Simulation summary

| crystal | symmetry | case | theory | remark | result |
|---|---|---|---|---|---|
| hexagonal MgYPd | #194 | - | DFT (r2SCAN) | - | density of electronic states g(E) within roughly 0.2 eV on either side of the Fermi level 0.669 states/eV per atom; total-energy difference E − E_P6̄2m 85.39 meV per atom |
| tetragonal Pd₅Sn₂ | #123 | - | optB86b-vdW | - | density of electronic states g(E) within roughly 0.2 eV on either side of the Fermi level 0.190 states/eV per atom |
| orthorhombic Lu₂ZnNi₂ | #71 | -3% uniaxial deformation along [100] | DFT (r2SCAN) | - | density of electronic states g(E) within roughly 0.2 eV on either side of the Fermi level 0.617 states/eV per atom; E_strain 5.620 meV per atom; σ (uniaxial, tension positive) -3.260 GPa |
| tetragonal Ti₄Ru₅Al | #123 | - | r²SCAN+rVV10 | - | density of electronic states g(E) within roughly 0.2 eV on either side of the Fermi level 0.228 states/eV per atom |
| tetragonal Ta₃Pt₂ | #139 | using the Ta₃Au₂ cell parameters | SCAN | - | density of electronic states g(E) within roughly 0.2 eV on either side of the Fermi level 0.729 states/eV per atom |
| orthorhombic Sr₃Hg₂Sn₂ | #71 | - | AM05 | - | density of electronic states g(E) within roughly 0.2 eV on either side of the Fermi level 0.435 states/eV per atom |
| tetragonal Ba₂TcSe₄ | #139 | - | TM | - | density of electronic states g(E) within roughly 0.2 eV on either side of the Fermi level 0.641 states/eV per atom |
| Ta2VFe3 | R-3m | spins 120° order | DFT (LDA) | - | density of electronic states g(E) within roughly 0.2 eV on either side of the Fermi level 1.442 states/eV per atom; maximum atom-resolved spin moment 0.001 μB |
| orthorhombic SrAuGe₂ | #63 | +2% (001) biaxial strain, out-of-plane dimension fixed | BEEF-vdW | - | density of electronic states g(E) within roughly 0.2 eV on either side of the Fermi level 0.381 states/eV per atom |
| monoclinic Ni₂CuSe₆ | #12 | - | DFT (LDA) | - | density of electronic states g(E) within roughly 0.2 eV on either side of the Fermi level 0.475 states/eV per atom |
| hexagonal WNi₃ | #194 | under biaxial strain of +1.2% in the (112̄0) plane | v2-sregTM | - | density of electronic states g(E) within roughly 0.2 eV on either side of the Fermi level 0.936 states/eV per atom |
| tetragonal ordered Hf₀.₂Ti₀.₈W | #123 | - | hybrid DFT (HSE06) | - | density of electronic states g(E) within roughly 0.2 eV on either side of the Fermi level 1.212 states/eV per atom; stiffness matrix element C11 215.3 GPa; stiffness matrix element C12 137.3 GPa; stiffness matrix element C13 203.8 GPa; stiffness matrix element C33 219.3 GPa; stiffness matrix element C44 29.43 GPa |
| PdPt5B2 | Immm | - | DFT (LDA) | - | density of electronic states g(E) within roughly 0.2 eV on either side of the Fermi level 0.534 states/eV per atom |
| orthorhombic LaYNi₂Ge₄ | #38 | - | BLYP | - | density of electronic states g(E) within roughly 0.2 eV on either side of the Fermi level 0.450 states/eV per atom |
| hexagonal W₂TiO₆ | #187 | - | LAK | - | density of electronic states g(E) within roughly 0.2 eV on either side of the Fermi level 0.198 states/eV per atom |
| PdNi3Au3In3 | P3m1 | -2.4% biaxial strain in the (0001) plane | r²SCAN+rVV10 | - | density of electronic states g(E) within roughly 0.2 eV on either side of the Fermi level 0.482 states/eV per atom |
| tetragonal In₃N₂As | #119 | - | DFT (PBEsol) | - | density of electronic states g(E) within roughly 0.2 eV on either side of the Fermi level 0.180 states/eV per atom |
| cubic Nb₇Ni | #229 | - | r²SCAN+rVV10 | - | density of electronic states g(E) within roughly 0.2 eV on either side of the Fermi level 0.935 states/eV per atom |
| VCoGe2 | P4/nmm | -1% biaxial strain in the (001) plane | hybrid DFT (HSE06) | - | density of electronic states g(E) within roughly 0.2 eV on either side of the Fermi level 0.407 states/eV per atom; E_strain 2.583 meV per atom; average in-plane stress (tensile positive) -3.432 GPa |
| trigonal ordered TiS₁.₅Te₀.₅ | #156 | P = 6 GPa | LDA (VWN) | - | density of electronic states g(E) within roughly 0.2 eV on either side of the Fermi level 0.360 states/eV per atom |
| Ba3BiO | Pm-3m | -1% biaxial strain in the (111) plane | WC | - | density of electronic states g(E) within roughly 0.2 eV on either side of the Fermi level 0.466 states/eV per atom; E_strain 1.515 meV per atom; average in-plane stress (tensile positive) -0.839 GPa |
| tetragonal Cr₂Ru₃Al | #123 | - | DFT (PBEsol) | - | density of electronic states g(E) within roughly 0.2 eV on either side of the Fermi level 0.912 states/eV per atom; DOS spin polarization near E_F 56.87 %; maximum atom-resolved spin moment 1.396 μB; MAE (positive for easy axis) 0.021 meV per atom; MCA energy density (+ easy axis, − easy plane) 0.266 MJ/m³; orbital magnetic moment μ_L of the most magnetic species 0.019 μB |
| RuCoCuAl | P4mm | - | rev-vdW-DF2 | - | density of electronic states g(E) within roughly 0.2 eV on either side of the Fermi level 1.215 states/eV per atom; average band velocity magnitude at E_F 2.559 10⁵ m/s; DOS spin polarization near E_F -35.43 %; maximum atom-resolved spin moment 0.970 μB |
| trigonal Tl₂WF₆ | #164 | using the Tl₂CrF₆ cell parameters | DFT (r2SCAN) | - | density of electronic states g(E) within roughly 0.2 eV on either side of the Fermi level 1.728 states/eV per atom |
| trigonal CoNiW₂P₄ | #164 | - | DFT (PBEsol) | - | density of electronic states g(E) within roughly 0.2 eV on either side of the Fermi level 0.319 states/eV per atom |
| monoclinic Ni₃Cu₇ | #12 | - | DFT (PBEsol) | - | density of electronic states g(E) within roughly 0.2 eV on either side of the Fermi level 0.609 states/eV per atom |
| monoclinic Ba₃Pd₂P₄ | #12 | - | optB88-vdW | doubtful | density of electronic states g(E) within roughly 0.2 eV on either side of the Fermi level 0.251 states/eV per atom |
| hexagonal LiK₂F₆ | #189 | - | PBEsol+D3(BJ) | doubtful: a missing or small moment may come from starting with too little spin, or none | density of electronic states g(E) within roughly 0.2 eV on either side of the Fermi level 1.874 states/eV per atom |
| tetragonal V₃Ta₅ | #123 | - | DFT (PBEsol) | - | density of electronic states g(E) within roughly 0.2 eV on either side of the Fermi level 1.564 states/eV per atom |
| ruthenium metal (Ru) | - | +2.25% shear deformation between [11̄00] and [0001] | DFT (LDA) | - | density of electronic states g(E) within roughly 0.2 eV on either side of the Fermi level 0.782 states/eV per atom; average band velocity magnitude at E_F 6.685 10⁵ m/s; E_strain 4.496 meV per atom; shear stress 4.871 GPa |
| W2MoCo3 | Pmm2 | -1.2% biaxial strain in the (010) plane | hybrid DFT (HSE06) | doubtful: the k-mesh, or the interpolation on it, may be too coarse | density of electronic states g(E) within roughly 0.2 eV on either side of the Fermi level 0.610 states/eV per atom |
| A15 trimolybdenum silicide | #223 | -3% uniaxial deformation along [001] | DFT (r2SCAN) | doubtful | density of electronic states g(E) within roughly 0.2 eV on either side of the Fermi level 0.466 states/eV per atom |